When Hg6As3PCl4 [P1] is calculated with vdW-DF-C09, the hole mass (harmonic mean over directions) is 0.317 m_e.
When BeHgPb2S4 [P-42m] is calculated with r2SCAN meta-GGA, the hole mass (harmonic mean over directions) is 0.540 m_e and the median energy of the optical transitions is 4.315 eV.
We ran rMS-RPBEl on Na4MgZnCl4Br4 [Immm] (remark: doubtful) and found that its hole mass (harmonic mean over directions) is 1.479 m_e.
We ran PBEsol+D3(BJ) on SrSiAs2 [I-42d] and found that its hole mass (harmonic mean over directions) is 0.251 m_e.
We ran MS1 on CdHg2S3 [Cmc21] and found that its hole mass (harmonic mean over directions) is 0.143 m_e.
We ran AM05 on Li2Ga2SeTe3 [C2] and found that its hole mass (harmonic mean over directions) is 0.361 m_e.
When Mg4NbSbAs6 [Cm] is calculated with r2SCAN meta-GGA (remark: doubtful: the gap is so narrow that the bands may be inverted), the hole mass (harmonic mean over directions) is 0.769 m_e.
When CdSnGe2O6 [C2/c] is calculated with SG4, the hole mass (harmonic mean over directions) is 1.636 m_e.
When SnF3 [Fm-3m] is calculated with DFT (PBEsol) (remark: doubtful), the hole mass (harmonic mean over directions) is 1.125 m_e.
When BaSrIn4P4 [P2/m] is calculated with r2SCAN+D3(BJ), the hole mass (harmonic mean over directions) is 0.124 m_e.
When ScIn3GaN5 [R3m] is calculated with r2SCAN meta-GGA, the hole mass (harmonic mean over directions) is 0.573 m_e.
We ran HSE06 hybrid DFT on ordered Zn0.75Hg0.25Se [Cm] and found that its hole mass (harmonic mean over directions) is 0.309 m_e and its energy of mixing from ZnSe and HgSe in the P63mc structure is 17.02 meV/atom.
When a freestanding sheet of SnTeS4 [C2/m] (1 layer thick) is calculated with r2SCAN+D3(BJ), the hole mass (harmonic mean over directions) is 0.509 m_e.
When Mo3Te2Se4 [Cm] is calculated with rev-vdW-DF2, the hole mass (harmonic mean over directions) is 1.146 m_e.
When Sn3TeO4Br2 [Amm2] is calculated with r2SCAN meta-GGA, the hole mass (harmonic mean over directions) is 0.736 m_e.
When Mg2CdZnTe4 [Cm] is calculated with r2SCAN meta-GGA, the hole mass (harmonic mean over directions) is 0.441 m_e.
We ran WC on SrV2O6 [C2/m] and found that its hole mass (harmonic mean over directions) is 1.567 m_e.
We ran MS-PBEl on YLuH2O2S2 [Pm] and found that its hole mass (harmonic mean over directions) is 1.033 m_e and its energy of mixing from YHOS and LuHOS in the P21/m structure is 1.659 meV/atom.
We ran DFT-LDA on Mo2SSe2Te [Cm] and found that its hole mass (harmonic mean over directions) is 1.125 m_e.
When Zn2HfSiO6 [R3] is calculated with AK13, the hole mass (harmonic mean over directions) is 3.005 m_e.
We ran rSCAN on Ba3PbO4 [Amm2] and found that its hole mass (harmonic mean over directions) is 0.430 m_e.
We ran rVV10 on Ga2SnI6 [R3] and found that its hole mass (harmonic mean over directions) is 1.678 m_e, its shear modulus (Hill average) is 6.62 GPa, its Young's modulus (Hill average) is 17.13 GPa, its elastic constant C11 is 27.16 GPa and its elastic constant C12 is 9.38 GPa.
We ran DFT-LDA on CsAgSnCl6 [P312] (remark: doubtful) and found that its hole mass (harmonic mean over directions) is 4.777 m_e.
When AgHg2AlTe4 [I-42m] is calculated with mTASK, the hole mass (harmonic mean over directions) is 0.263 m_e.